| Formula | Space group | System | Theory | Remark | Result | expt. |
|---|---|---|---|---|---|---|
| Ti<sub>2</sub>Hf<sub>2</sub>MoC<sub>5</sub> | R-3m | substitutional vanadium impurity at the hafnium site, 1 of 8 replaced | HSE06 | - | mean density of states in a window of roughly ±0.4 eV centred on E<sub>F</sub> 0.171 states/eV per atom | - |
| zinc-blende BePo | - | neutral hydrogen in an interstitial position, simulation box of 32 atoms | HSE06 | - | calculated maximum bandgap in the neighbourhood of the Fermi energy 1.448 eV; calculated HOMO-LUMO gap 1.448 eV; net spin magnetic moment per cell 1 μB; highest spin moment of any atom 0.583 μB | - |
| LaPdHg (10-10) surface | P-62m | 6.7 Å thin film | rev-vdW-DF2 | doubtful | mean density of states in a window of roughly ±0.2 eV centred on E<sub>F</sub> 0.697 states/eV per atom | - |
| FePtCu2 | I-4m2 | neutral Pt-on-Cu antisite (site 1 of 2), 32-atom cell, from the pure elements | r2SCAN | - | defect formation enthalpy ΔH<sub>f</sub> -0.2 eV | - |
| AgGaTe<sub>2</sub> | I-42d | substitutional tungsten impurity at the silver site, 1 of 8 replaced | HSE06 | - | calculated maximum bandgap in the neighbourhood of the Fermi energy 0.463 eV; calculated HOMO-LUMO gap 0.000 eV | undoped AgGaTe2 (chalcopyrite, I-42d): band gap 1.31 eV (300 K, direct) |
| InAlP2 | I-42d | Zn substituting for In, 1 in 8 | HSE06 | - | calculated maximum bandgap in the neighbourhood of the Fermi energy 2.348 eV; calculated HOMO-LUMO gap 0.000 eV | Al0.5In0.5P (alloy, F-43m): smallest direct gap 2.61 eV (film, 6e+17 carriers per cm³, p-type cladding layer in laser structure, photoreflectance) |
| Zr5Ir3 | P63/mcm | Au substituting for Ir, 16.7% Au | vdW-DF-cx | - | mean density of states in a window of roughly ±0.4 eV centred on E<sub>F</sub> 0.948 states/eV per atom | - |
| BaBi2As | C2/m | - | MACE-MPA-0 (machine-learned potential) | - | bulk modulus B 29 GPa | - |
| NiCuAl3 | - | (11-20) film, about 8 Å thick, with Mg for the outermost Al | r2SCAN | - | mean density of states in a window of roughly ±0.2 eV centred on E<sub>F</sub> 0.435 states/eV per atom | - |
| ZrV<sub>2</sub> (10-10) surface | P6<sub>3</sub>/mmc | 13.4 Å thin film | r2SCAN | - | calculated energy gap 0.0 eV | bulk ZrV2 (Fd-3m): band gap 0 eV (a metal, no gap) |
| Ca5Mg4Al | P4/mmm | (110) surface, 8.2 Å film | HSE06 | - | calculated energy gap 0.0 eV | - |
| Au<sub>6</sub>In<sub>2</sub>Sn (100) surface | C2/m | 8.7 Å thin film | MACE-MPA-0 (machine-learned potential) | - | specific surface energy 0.6 J/m^2 | - |
| Ca5Y3S8 | R-3m | neutral N interstitial, 32-atom cell, from the pure elements | LDA | doubtful: it includes the strain energy of another functional's geometry | defect formation enthalpy ΔH<sub>f</sub> 0.2 eV | - |
| Pd<sub>2</sub>NiSe<sub>4</sub> | Imma | neutral nickel vacancy, relative to the pure elements, supercell of 28 atoms | r2SCAN | - | defect formation enthalpy ΔH<sub>f</sub> 2.1 eV | - |
| V<sub>3</sub>Mo<sub>3</sub>Al (010) surface | P-1 | 11.3 Å thin film | HSE12 | - | WF 4.1 eV | - |
| C11b Cr<sub>2</sub>Al | I4/mmm | substitutional hafnium impurity at the aluminum site, 1 of 9 replaced | r2SCAN | - | lattice parameter a 2.940 angstrom; c 8.760 angstrom; avg. dopant–NN distance (14 neighbors) 2.770 angstrom; per-atom volume change ΔV/V<sub>0</sub> 2.217 % | - |